Relaxed structures from a DFT study of amorphous Rh50Ti50; melt-quenched

They can include metastable forms, forms that only their symmetry keeps from distorting, and reference structures, such as a clean host or a free molecule. Many lattices were held, and may come from another functional. Learned potentials proposed many of the starting structures, and made any amorphous part.

A cell of the glass (70 Rh and 70 Ti atoms), relaxed in PBEsol with its volume free:
140
Lattice="12.8263 0 0 0 12.8263 0 0 0 12.8263" pbc="T T T"
Rh 0.333 4.405 0.006
Rh 0.015 7.077 0.045
Ti 4.771 11.943 0.067
Ti 11.783 9.402 0.24
Rh 2.161 10.73 0.208
Rh 10.114 11.261 0.348
Rh 4.212 4.462 0.448
Ti 0.061 12.081 0.379
Ti 5.595 7.205 0.479
Rh 6.547 0.774 0.688
Rh 0.885 1.58 0.809
Rh 6.207 9.837 0.867
Ti 1.577 8.457 1.129
Rh 10.26 7.295 1.197
Rh 11.08 0.743 1.348
Ti 7.474 2.902 1.547
Rh 10.04 3.145 1.7
Rh 6.516 5.02 1.65
Rh 3.495 6.946 1.745
Ti 7.766 11.589 1.657
Ti 4.427 2.147 1.775
Ti 11.705 5.359 1.751
Ti 1.911 4.734 1.903
Rh 7.599 7.596 1.886
Ti 4.01 9.685 1.911
Ti 2.539 12.522 2.184
Rh 9.208 9.604 2.342
Rh 0.375 10.347 2.357
Ti 12.514 2.681 2.573
Rh 5.126 12.006 2.602
Ti 8.923 5.454 2.656
Ti 10.978 11.468 2.83
Rh 0.813 6.796 2.949
Ti 9.179 0.923 3.021
Rh 2.281 2.449 3.124
Rh 4.184 4.658 3.076
Ti 11.437 8.656 3.101
Rh 0.172 0.235 3.258
Ti 6.657 9.465 3.387
Rh 6.55 1.298 3.451
Ti 5.97 6.658 3.478
Rh 2.408 9.031 3.654
Rh 8.554 3.246 4.037
Rh 11.102 3.843 4.051
Rh 11.201 6.509 4.11
Ti 6.148 3.697 4.171
Rh 7.62 11.705 4.174
Ti 2.978 6.63 4.272
Rh 8.64 7.505 4.307
Ti 4.191 1.063 4.507
Ti 0.486 4.841 4.611
Ti 4.131 10.89 4.607
Ti 1.169 11.084 4.653
Rh 4.862 8.374 4.838
Ti 9.182 9.931 4.867
Ti 1.251 1.461 5.069
Ti 11.172 1.624 5.152
Ti 3.146 3.747 5.182
Rh 10.074 12.262 5.163
Ti 0.574 8.082 5.297
Rh 11.76 10.01 5.277
Ti 8 1.579 5.667
Ti 9.595 5.106 5.67
Rh 4.996 5.517 5.701
Rh 5.708 12.461 5.891
Ti 7.108 6.869 6.117
Rh 2.707 12.375 6.103
Ti 10.443 7.761 6.208
Rh 5.457 2.564 6.264
Ti 6.292 9.804 6.318
Rh 12.534 12.454 6.322
Rh 2.632 9.19 6.411
Rh 2.32 5.955 6.517
Rh 7.462 4.2 6.584
Rh 12.404 6.14 6.635
Rh 11.672 3.495 6.792
Ti 8.223 11.892 6.851
Rh 2.797 2.194 7.087
Rh 8.419 8.912 7.151
Ti 4.309 7.466 7.281
Rh 10.19 0.969 7.421
Ti 10.415 10.614 7.502
Ti 0.375 1.613 7.74
Ti 1.091 4.29 7.823
Rh 8.781 6.222 7.838
Rh 11.981 8.821 7.836
Ti 0.909 10.536 7.762
Ti 3.911 10.872 7.819
Ti 4.843 0.825 7.858
Ti 9.425 3.403 7.902
Ti 4.091 4.367 7.877
Rh 7.449 1.233 8.078
Ti 1.188 7.597 8.208
Rh 6.271 11.509 8.457
Rh 6.119 5.699 8.565
Ti 11.043 5.967 8.641
Rh 5.999 8.654 8.601
Rh 1.964 12.721 8.679
Ti 11.802 12.448 8.985
Ti 6.413 3.126 9.224
Rh 3.245 8.924 9.244
Rh 11.63 2.185 9.435
Rh 2.564 6.027 9.431
Rh 9.806 8.355 9.382
Rh 9.094 12.231 9.436
Ti 8.023 10.036 9.513
Ti 3.026 2.152 9.605
Ti 7.836 7.084 10.011
Ti 9.284 1.97 10.12
Rh 8.421 4.597 10.066
Rh 0.98 3.506 10.202
Rh 4.431 12.789 10.189
Ti 4.747 7.07 10.305
Rh 4.248 4.215 10.426
Rh 12.203 8.218 10.382
Ti 6.841 0.248 10.547
Ti 5.19 10.344 10.469
Ti 0.392 5.952 10.608
Ti 2.523 11.27 10.595
Rh 11.09 4.423 10.692
Ti 10.542 10.466 10.735
Ti 0.79 0.879 10.843
Rh 0.104 10.941 10.757
Ti 1.644 8.595 11.093
Rh 11.053 0.221 11.352
Rh 6.543 8.607 11.391
Ti 10.5 6.826 11.529
Rh 7.479 2.611 11.722
Ti 6.303 4.806 11.659
Ti 4.999 2.065 11.831
Rh 7.687 11.242 11.843
Ti 2.732 6.135 12.208
Rh 3.856 8.713 12.213
Rh 2.908 0.618 12.323
Ti 11.702 2.467 12.276
Ti 2.395 3.114 12.257
Ti 9.376 4.305 12.525
Rh 8.076 6.382 12.467
Ti 8.721 8.948 12.581
Ti 8.995 0.765 12.712

A cell of the glass (70 Rh and 70 Ti atoms), relaxed in PBEsol with its volume free:
140
Lattice="12.797 0 0 0 12.797 0 0 0 12.797" pbc="T T T"
Rh 11.107 9.707 0.022
Rh 10.159 1.494 0.144
Ti 1.929 6.079 0.127
Ti 9.477 7.187 0.084
Ti 6.825 1.375 0.167
Ti 6.669 8.459 0.164
Ti 4.193 10.162 0.235
Ti 8.161 4.202 0.576
Rh 6.636 11.148 0.808
Rh 4.251 12.578 0.798
Rh 0.958 3.345 0.888
Ti 3.623 2.107 1.043
Ti 12.2 6.013 1.137
Rh 2.444 8.584 1.127
Ti 9.077 12.094 1.107
Rh 3.499 4.548 1.199
Ti 5.722 5.509 1.363
Rh 8.758 9.369 1.396
Ti 12.542 1.133 1.575
Ti 10.882 3.314 1.724
Rh 7.678 6.82 1.796
Ti 0.153 9.21 1.819
Rh 8.371 2.099 2.028
Rh 12.051 11.61 1.996
Ti 2.058 11.757 1.983
Rh 5.825 3.007 2.224
Rh 10.96 7.921 2.165
Rh 5.069 8.52 2.194
Rh 9.845 5.474 2.254
Ti 6.495 0.235 2.597
Ti 3.314 6.6 2.666
Rh 1.794 1.294 2.778
Rh 1.118 4.991 2.875
Rh 4.642 11.078 2.977
Ti 10.197 0.759 3.188
Ti 7.16 9.995 3.173
Ti 10.343 10.451 3.189
Ti 7.681 4.388 3.404
Rh 0.728 7.517 3.473
Ti 2.812 9.291 3.475
Rh 4.292 0.971 3.59
Ti 2.984 3.532 3.663
Ti 6.364 7.137 3.794
Rh 8.987 8.003 3.829
Ti 12.667 2.805 3.937
Rh 4.956 5.092 3.863
Ti 11.666 5.565 4.017
Rh 10.021 3.479 4.103
Rh 0.623 10.281 4.139
Rh 8.433 11.774 4.185
Ti 0.053 12.754 4.338
Rh 7.806 1.546 4.468
Ti 5.645 2.694 4.802
Ti 11.451 8.464 4.785
Ti 2.915 12.015 4.847
Rh 2.59 6.222 5.045
Ti 5.14 9.632 5.07
Rh 2.011 1.913 5.328
Ti 5.785 12.502 5.261
Rh 10.906 1.32 5.424
Ti 9.175 6.244 5.464
Rh 11.058 11.289 5.566
Ti 9.075 9.624 5.724
Ti 0.999 4.497 5.758
Rh 6.865 5.237 5.759
Rh 7.04 8.041 5.929
Rh 2.856 9.3 5.984
Ti 8.508 3.077 6.06
Ti 4.703 6.716 6.192
Ti 0.946 7.686 6.19
Rh 3.911 4.125 6.269
Ti 8.88 0.029 6.466
Rh 11.636 6.531 6.455
Ti 0.745 10.766 6.513
Rh 6.896 10.764 6.505
Ti 11.106 4.005 6.595
Ti 3.982 1.424 6.819
Ti 0.097 1.698 6.924
Rh 6.651 1.23 7.236
Ti 3.906 11.169 7.407
Rh 1.858 12.748 7.443
Ti 6.048 3.693 7.495
Rh 11.786 9.286 7.497
Rh 9.278 7.824 7.576
Rh 5.23 8.792 7.694
Rh 8.752 4.944 7.774
Rh 2.056 3.023 7.854
Rh 10.639 1.863 7.957
Ti 2.301 5.607 7.975
Rh 9.318 10.78 7.958
Ti 7.009 6.559 8.235
Ti 11.536 12.027 8.172
Rh 0.036 4.886 8.27
Ti 2.952 8.312 8.353
Rh 4.616 6.043 8.652
Ti 7.486 9.284 8.663
Ti 8.465 2.728 8.809
Ti 10.727 6.249 8.801
Ti 6.531 11.815 8.792
Rh 1.45 10.295 8.879
Rh 4.417 0.28 9.006
Rh 8.643 0.287 9.058
Ti 0.392 7.626 9.137
Ti 4.035 3.349 9.238
Rh 12.774 2.598 9.528
Ti 10.364 9.06 9.508
Ti 2.037 1.306 9.666
Rh 10.561 3.926 9.729
Rh 6.536 4.34 9.844
Rh 4.145 10.257 9.825
Ti 6.257 1.73 10.121
Rh 0.127 12.664 10.235
Ti 10.426 1.246 10.418
Rh 2.337 6.395 10.409
Ti 5.322 7.964 10.366
Rh 10.355 11.431 10.447
Rh 8.293 7.858 10.483
Ti 12.608 10.011 10.649
Ti 8.776 5.317 10.659
Ti 12.664 5.241 10.952
Rh 11.083 7.297 11.031
Rh 6.536 10.053 10.96
Ti 2.504 11.764 10.962
Ti 4.466 5.298 11.213
Ti 2.509 8.806 11.168
Rh 8.377 2.772 11.325
Rh 3.944 1.518 11.39
Ti 5.331 12.185 11.384
Ti 2.279 3.519 11.475
Rh 7.912 12.542 11.49
Ti 8.824 10.076 11.809
Ti 12.417 2.382 11.883
Rh 6.837 6.081 11.989
Rh 0.443 7.908 12.176
Rh 5.632 3.49 12.288
Rh 10.599 4.657 12.384
Ti 11.682 12.249 12.386
Rh 1.571 0.685 12.72
Rh 4.284 7.269 12.653
Rh 1.09 10.651 12.673

A cell of the glass (70 Rh and 70 Ti atoms), relaxed in PBEsol with its volume free:
140
Lattice="12.8084 0 0 0 12.8084 0 0 0 12.8084" pbc="T T T"
Rh 8.476 1.721 0.128
Rh 8.407 9.021 0.288
Ti 5.969 8.001 0.384
Ti 0.249 9.25 0.444
Ti 10.959 0.659 0.63
Ti 4.619 10.692 0.632
Ti 1.232 0.241 0.775
Ti 4.184 0.845 0.859
Ti 8.477 4.088 1.01
Rh 6.222 2.975 1.222
Ti 2.692 8.103 1.247
Rh 10.75 3.124 1.349
Rh 2.159 5.639 1.437
Rh 10.619 5.913 1.363
Rh 2.191 10.696 1.419
Rh 2.335 2.541 1.471
Rh 6.892 10.834 1.487
Ti 0.294 3.999 1.748
Rh 6.594 5.658 1.927
Ti 8.612 7.27 1.943
Rh 10.941 8.609 1.854
Rh 11.787 11.265 2.026
Ti 4.203 4.442 2.172
Rh 9.08 12.726 2.238
Ti 6.763 0.702 2.3
Rh 4.704 7.466 2.536
Rh 12.69 1.226 2.592
Ti 0.113 6.717 2.568
Ti 9.036 10.286 2.654
Rh 4.603 11.868 2.838
Rh 0.671 9.095 2.998
Rh 4.595 1.957 3.101
Ti 9.424 2.276 3.197
Ti 6.057 9.308 3.24
Ti 0.943 11.722 3.428
Rh 11.411 4.701 3.552
Ti 9.023 5.004 3.581
Ti 6.641 3.404 3.742
Ti 3.134 9.739 3.734
Ti 2.257 1.492 3.761
Rh 1.924 4.225 3.756
Rh 2.418 7.027 3.882
Rh 7.103 11.585 4.096
Ti 10.827 12.649 4.058
Ti 6.862 6.579 4.247
Rh 8.919 8.337 4.163
Ti 11.359 9.804 4.198
Rh 4.579 5.416 4.406
Ti 12.541 2.809 4.507
Ti 10.832 6.933 4.774
Ti 5.192 0.37 5.035
Rh 2.835 12.159 5.111
Ti 8.028 0.831 5.156
Ti 4.012 3.211 5.226
Ti 4.606 7.714 5.323
Ti 0.637 7.934 5.305
Rh 4.888 10.453 5.325
Rh 9.407 10.779 5.426
Rh 0.346 0.531 5.47
Rh 0.185 5.56 5.479
Rh 8.237 3.427 5.575
Rh 0.779 10.426 5.576
Rh 10.437 1.603 5.845
Rh 6.896 8.758 5.769
Rh 8.581 6.108 5.955
Ti 10.593 4.235 6.124
Rh 1.605 3.115 6.229
Ti 2.662 5.645 6.252
Rh 5.833 2.236 6.536
Rh 2.694 8.606 6.451
Rh 11.44 8.94 6.576
Ti 6.078 4.715 6.672
Ti 7.126 11.22 6.658
Ti 11.735 11.608 6.709
Ti 2.787 1.067 6.919
Ti 9.092 8.383 6.882
Ti 12.423 2.014 7.462
Ti 2.469 11.068 7.541
Rh 4.758 12.192 7.54
Rh 11.059 6.396 7.575
Ti 9.446 12.764 7.612
Ti 6.504 7.177 7.695
Ti 4.89 9.439 7.659
Ti 8.67 2.631 7.828
Rh 3.931 3.762 7.796
Ti 0.178 4.698 7.772
Rh 7.153 0.585 8.035
Rh 4.124 6.684 8.091
Ti 0.813 7.492 8.068
Rh 9.574 10.47 8.132
Ti 8.636 5.378 8.242
Rh 0.281 9.967 8.323
Rh 0.612 12.755 8.329
Rh 7.117 9.375 8.692
Rh 10.645 3.914 8.825
Ti 2.019 2.684 9.001
Rh 10.894 1.129 9.099
Ti 4.871 1.514 9.133
Rh 2.853 8.96 9.114
Rh 6.653 3.278 9.219
Rh 1.995 5.339 9.249
Ti 10.77 8.434 9.24
Rh 2.894 0.167 9.581
Ti 11.453 11.282 9.699
Ti 7.424 11.623 9.7
Rh 6.517 5.878 9.804
Ti 4.44 10.967 9.975
Ti 4.237 4.618 10.141
Rh 0.048 3.398 10.206
Ti 12.366 6.057 10.151
Rh 9.876 6.19 10.185
Ti 8.337 1.31 10.289
Ti 4.956 7.852 10.284
Ti 1.538 10.748 10.417
Ti 7.919 7.849 10.564
Ti 0.182 0.791 10.682
Rh 9.225 9.958 10.678
Rh 12.608 8.747 10.781
Ti 8.524 3.988 10.851
Ti 2.002 7.382 10.965
Rh 10.529 2.434 11.341
Rh 9.975 12.519 11.31
Rh 5.488 12.785 11.327
Rh 6.358 9.899 11.46
Ti 2.736 1.847 11.557
Ti 6.108 2.269 11.694
Ti 1.576 4.58 11.89
Rh 3.442 9.256 11.87
Ti 11.19 4.648 12.118
Rh 12.631 11.504 12.112
Rh 2.94 12.052 12.079
Ti 10.578 7.666 12.199
Ti 6.074 5.17 12.259
Rh 8.336 6.167 12.413
Rh 3.939 6.493 12.397
Rh 4.052 3.688 12.516
Ti 7.757 12.194 12.486
Rh 0.168 2.409 12.662
Rh 0.133 6.666 12.674
Ti 10.403 10.558 12.803
